{"compound": "aqueous cleavage of the Si-Si bond of SiH(OH)-Si on an edge of a ten-atom cage cut from silicon and capped with H, as on a (100) face (a cluster model of silicon) by acid hydrolysis with H3O⁺", "system": "3 further explicit waters, etchant at 1 mol/L, direct path with no adduct", "method": "ωB97M-V/SMD//B3LYP-D4", "remark": "this method missed its lab check; probably too high, as the hydronium must stay beside the bond", "ΔG of the reactant complex vs. separated reactants (25 °C) [kJ/mol]": 29.4, "first-step activation free energy measured from the separated reactants (Si–O formation with Si–Si scission and H transfer, 25 °C) [kJ/mol]": 132.4, "ΔG of the intermediate vs. separated reactants (bond broken, new group bound to the center, 25 °C) [kJ/mol]": 128.1, "G_rel of the product complex (25 °C, reference: infinitely separated reactants) [kJ/mol]": -30.7}
{"compound": "amorphous 1:3:2 indium-gallium-zinc oxide", "system": "Ga atom (bonded to 4 O; 3.39 Å from the defect) at an O vacancy with one H 3.8 Å away (charge -1; as H on metal; the missing O was bonded to 3 Ga; the metals nearest to the vacant site are Ga at 1.4 Å, In at 2.1 Å, Zn at 2.4 Å, Ga at 3.3 Å and Ga at 3.4 Å)", "method": "r2SCAN", "remark": "such values missed their lab check; a learned potential made the glass; metals trap two of the electrons, and in HSE06 such forms are almost never as stable as charge +1", "⁷¹Ga quadrupole coupling constant (C_Q) [MHz]": 17.6, "quadrupolar asymmetry parameter η_Q": 0.16}
{"compound": "the gas-phase ligand exchange ReCl5 + SiH2Cl2 → ReHCl4 + SiHCl3", "method": "ωB97X-D3(BJ)", "entropy of activation at 298 K and 1 bar relative to the separated reactants on the triplet path [J/(mol K)]": -171.7, "ΔZPE‡ relative to separated reactants (triplet path) [kJ/mol]": 3.0}
{"compound": "(101̄0) face of GaN with no adsorbed species", "system": "one impact of a neutral 15 eV Ar atom, incident along the normal, on a line that passes 1.79 Å from N at the top and 1.80 Å from Ga 0.3 Å below the top, slab at 0 K", "method": "r²SCAN molecular dynamics", "remark": "not checked against measurements; one trajectory, not a mean", "residual broken-bond count in the slab": 0.00}
{"compound": "4H-SiC", "system": "pair made of a substitutional F impurity at the C site and a substitutional vanadium impurity at the Si site, 4H polytype, charge +3, spin 1/2, on the quasi-cubic site of C and the quasi-cubic site of Si, about C1 symmetry, nucleus: V with 4 C at 1.89 to 2.18 Å and 3 Si at 2.56 to 2.62 Å, part of the defect and with the most spin", "method": "HSE06", "remark": "transition-metal guests' couplings missed their lab check; the orbital term is left out, and may be large", "A_iso(⁵¹V) [MHz]": -108, "b(⁵¹V) (A_∥ = a + 2b) [MHz]": -89.7}
{"compound": "aqueous-phase rupture of the Ge–O linkage in Ge(OH)₃-OSiH₃, a cluster mimicking the oxide on SiGe, by the OH⁻ anion", "system": "4 further explicit waters, etchant at 1 mol/L, an alternative to the lowest path found, associative path", "method": "PBE0-D3(BJ)/SMD//B3LYP-D4", "remark": "this method missed its lab check", "Gibbs energy of activation at 25 °C taken as the largest increase from the reactants or any preceding minimum [kJ/mol]": 34.9}
{"compound": "shorted FeCAP made of (001)-oriented Pca21 Hf₀.₅Zr₀.₅O₂ and V(110) electrodes", "system": "8 cation planes thick, ordered alloy, bcc V strained to fit the film, abrupt single-domain model, polarization counted from cubic fluorite, polarized from bottom to top, with one O moved from the film's outermost layer into the electrode at the bottom interface, one per 79 Å², neutral cell, planes counted from the interface that the polarization points away from", "method": "r²SCAN+rVV10", "remark": "not checked against measurements", "g(E_F) for cation layer 1 [per eV per cation]": 0.17, "g(E_F) for cation layer 2 [per eV per cation]": 0.011, "g(E_F) for cation layer 3 [per eV per cation]": 0.0010, "g(E_F) for cation layer 4 [per eV per cation]": 0.00016, "g(E_F) for cation layer 5 [per eV per cation]": 0.00047, "g(E_F) for cation layer 6 [per eV per cation]": 0.0045}
{"compound": "a-Si₃N₄ surface (4.3 NH₂ nm⁻², 4.3 NH nm⁻²)", "system": "band of the Si-N stretch of NH bonded to two Si (mixed with the Si-N stretch of NH2 bonded to Si; one mode per cell) at the reacting site after the step N-H* + Hf(NMe2)4 → N-Hf(NMe2)3* + HNMe2, 1.2 nm² cell", "method": "rev-vdW-DF2", "remark": "not checked against measurements; one small patch, and a learned potential made the glass; the product may have lower forms", "infrared intensity per cell for polarization perpendicular to the surface [km/mol]": 1.5}
{"compound": "clean hexagonal La₂O₃(0001)", "system": "C atom (bonded to 3 H and N; one of 6 alike) of intact adsorbed HfCp(NMe2)3, coverage 0.83 per nm²", "method": "PBEsol ΔSCF on r²SCAN+rVV10 geometries", "remark": "not checked against measurements; a little less sure, as it converged slowly", "C 1s core-level shift relative to C bonded to 3 H and one N in gas-phase CpHf(NMe2)3 [eV]": -0.68}
{"compound": "GaP", "space_group": "F4̄3m", "system": "Ni_Ga at the perfect screw dislocation, Burgers vector 1/2⟨110⟩, line along ⟨110⟩, core structure: glide set, reconstructed with a double period, one defect per 15.4 Å of line", "method": "HSE06 on r²SCAN geometries", "remark": "not checked against measurements", "stable q (core site, E_F − E_V = E_g/2) [e]": -1, "most stable charge state in the bulk with the Fermi level at mid-gap [e]": -1, "charge transition level ε(+1/-1) at the dislocation core, relative to the bulk VBM [eV]": 0.72, "charge transition level ε(-1/-2) at the dislocation core, relative to the bulk VBM [eV]": 1.35, "bulk defect level (0/-1) above E_v [eV]": 0.38, "bulk defect level (-1/-2) above E_v [eV]": 1.64}
{"compound": "a single Ta adatom on monolayer h-BN", "method": "rev-vdW-DF2", "remark": "the same calculation in r2SCAN+rVV10 missed its lab check on barriers; a closer site of lower spin may have been missed; functionals disagree on its spin", "adatom migration barrier for hopping in the most favourable direction [eV]": 0.086}
{"compound": "Si–N bond scission by aqueous HF/CH3COOH in the SiN_x model cluster SiF₃-N(SiH₃)₂", "system": "3 further explicit waters, etchant at 1 mol/L, its parts already together, associative path", "method": "r²SCAN-D4/SMD//B3LYP-D4", "remark": "this method missed its lab check; another of the molecules may react from a side branch more easily; ωB97M-V's Si-N barriers are far below those from measured etch rates", "Gibbs energy of activation at 25 °C taken as the largest increase from the reactants or any preceding minimum [kJ/mol]": 26.4, "log10 of the Eyring rate constant per bond (s⁻¹) at 25 °C and 1 M preassociated etchant": 8.2}
{"compound": "one Ag atom inserted into an a-C:H network containing 36% hydrogen", "system": "charge -1, mean over cells' lowest sites", "method": "r2SCAN", "remark": "this method missed its lab check; the glass is a bond-switching model", "minimum interatomic distance to Ag [Å]": 1.65}
{"compound": "third transition state in the aqueous cleavage of the Si-C bond of SiF3-CH2Si(OH)3 (a cluster model of SiC or SiCO) by F⁻", "system": "3 further explicit waters, etchant at 1 mol/L, associative path; at this point: Si-C breaks and H transfer", "method": "ωB97M-V/SMD//B3LYP-D4", "WBI of the Si–C bond to the leaving group": 0.37, "partial charge on the central Si from IAO population analysis [e]": 1.98, "IAO-derived partial atomic charge on the C being displaced [e]": -1.18}
{"compound": "hydroxylated (001) surface of anatase TiO₂, bearing 4.7 terminal OH groups per square nanometre", "system": "reaction O-H* + TiF4 → O-TiF3* + HF (first ligand exchange), 1.28 nm² cell", "method": "HSE06-D3(BJ)//r²SCAN+rVV10", "remark": "not checked against measurements", "adsorption energy before reaction, E(adsorbed) − E(separated) [eV]": -1.05, "energy change on going from the separated reactants to the separated products [eV]": -0.40, "E_rxn at the most stable site found (separated products vs. separated reactants) [eV]": -0.46, "reaction energy from separated reactants to adsorbed products, before desorption [eV]": -0.75, "product desorption energy [eV]": 0.35}
{"compound": "gaseous GaH2F", "system": "name: fluorodihydridogallium", "method": "G0W0@ωB97X-D3(BJ)//ωB97X-D3(BJ)", "remark": "not checked against measurements", "ionisation energy of occupied level 2, counted from the highest, degenerate levels grouped [eV]": 13.8, "ionisation energy of occupied level 3, counted from the highest, degenerate levels grouped [eV]": 14.0, "ionisation energy of occupied level 4, counted from the highest, degenerate levels grouped [eV]": 14.3, "ionisation energy of occupied level 5, counted from the highest, degenerate levels grouped [eV]": 16.7, "ionisation energy of occupied level 6, counted from the highest, degenerate levels grouped [eV]": 27.4, "ionisation energy of occupied level 7, counted from the highest, degenerate levels grouped [eV]": 35.2}
{"compound": "clean W(110) single-crystal surface", "system": "ordered monolayer of the carboxylic acid C12H25NO2 (R-COOH → RCOO* + ½ H2, R = 11-aminoundecyl), 3.54 molecules per nm², 1 per cell", "method": "BEEF-vdW on rev-vdW-DF2 geometries", "remark": "this kind of calculation missed its lab check; such changes were mostly too negative; a carboxylate has bent over, and binds through its carbon too", "work-function modification Δϕ due to the coating [eV]": -1.87}
{"compound": "amorphous oxide of Ga and Zn in the atomic ratio 1:1", "system": "Zn atom (bonded to 4 O; 3.57 Å from the defect) at interstitial H (charge -1; as a hydroxyl; nearest metals Zn at 2.2 Å, Zn at 2.3 Å, Ga at 2.4 Å, Ga at 2.5 Å and Zn at 2.6 Å)", "method": "HSE06 on r²SCAN geometries", "remark": "such values missed their lab check; a learned potential made the glass; metals trap two of the electrons; includes a lasting rearrangement of the glass", "C_Q (e²qQ/h) of ⁶⁷Zn [MHz]": 41.4}
{"compound": "Si₃N₄ on the polar planes of GaN", "system": "Ga atom (bonded to 3 N at 1.95 to 1.99 Å and 1 Ga at 2.84 Å; 1.9 Å from the defect's centre; 6.0 Å into the GaN from the interface at the Ga face (0001) of GaN) at an N vacancy (charge 0; spin moment 1 μB; 6.0 Å into the GaN from the interface at the N face (000-1) of GaN) in a stack", "method": "HSE06 ΔSCF", "remark": "atoms' shifts narrowly missed their lab check; one small model of the interface; the mean of any spin-split line", "change in the same atom's Ga 2p binding energy on introducing the defect [eV]": -0.28}
{"compound": "AlN", "system": "Hf–Zr complex (Hf_Al–Zr_Al), charge +1, spin 1/2, about C1 symmetry, nucleus: N with 3 Al at 1.87 to 1.89 Å and 1 Zr at 2.10 Å, 2.1 Å from the atom with the most spin", "method": "PBEsol on HSE06 geometries", "isotropic ¹⁴N hfcc [MHz]": 8.09, "¹⁴N anisotropic hyperfine constant b (A∥ = a + 2b) [MHz]": 1.92, "¹⁴N nuclear quadrupole coupling constant [MHz]": -0.91, "spin density integrated over the atom's Voronoi cell [electrons]": 0.041}
{"compound": "amorphous 5:1:3 indium-gallium-zinc oxide", "system": "O atom (neighbours Zn at 1.90 Å (which has 4 O), In at 2.07 Å (5 O), In at 2.11 Å (5 O); 2.89 Å from the defect) at an O vacancy (charge +2; the missing O was bonded to 3 In and 1 Zn; nearest metals Zn at 2.1 Å, In at 2.5 Å, In at 2.6 Å, In at 2.8 Å and Zn at 3.1 Å)", "method": "HSE06 on r²SCAN geometries", "remark": "such values missed their lab check; a learned potential made the glass; includes a lasting rearrangement of the glass", "¹⁷O quadrupolar coupling constant C_Q [MHz]": 4.81, "quadrupolar asymmetry parameter η_Q": 0.30}
{"compound": "ZnO", "system": "substitutional Rh impurity at the Zn site (Rh_Zn), charge 0, spin 3/2, about C3v symmetry, nucleus: O with 4 Zn at 1.96 to 1.98 Å, 5.01 Å from the atom with the most spin, mean of 6 alike", "method": "HSE06", "a_iso(¹⁷O) [MHz]": -0.91, "¹⁷O anisotropic HFCC A_aniso (A∥ = A_iso + 2A_aniso) [MHz]": -0.21, "spin density integrated over the atom's Voronoi cell [electrons]": 0.003, "spin-up minus spin-down p occupation in the atom's PAW sphere [electrons]": 0.002}
{"compound": "OH-covered a-SiO₂ with 4.1 OH sites per nm²", "system": "reaction O-H* + O-Sn(OH)3* → (O)2Sn(OH)2* + H2O (condensation; following O-H* + SnCl4 → O-SnCl3* + HCl and then O-SnCl3* + H2O → O-SnCl2(OH)* + HCl and then O-SnCl2(OH)* + H2O → O-SnCl(OH)2* + HCl and then O-SnCl(OH)2* + H2O → O-Sn(OH)3* + HCl; the grafted Sn is bonded to one O and one OH of the surface), 1.45 nm² cell", "method": "HSE06-D3(BJ)//r²SCAN+rVV10 with a CCSD(T) cluster correction", "remark": "not checked against measurements; one patch of a glass that a learned potential made", "E(separated products) − E(initial state) [eV]": 0.44, "reaction energy to the adsorbed products, before desorption [eV]": -0.35, "gaseous product desorption energy [eV]": 0.79}
{"compound": "rutile SnO₂", "system": "substitutional Co impurity at the Sn site (Co_Sn), neutral, 1 unpaired electron, 1e20 defects/cm³, averaged over directions", "method": "HSE06 (partly with r²SCAN force constants) + T-matrix and Boltzmann transport", "remark": "the same calculation in r2SCAN missed its lab check; leaves out scattering by the defect's spin or reorientation", "lattice thermal conductivity at room temperature with defect scattering from the mass difference only [W m-1 K-1]": 43.6, "κ_L (300 K, defect IFC perturbation only) [W m-1 K-1]": 41.7}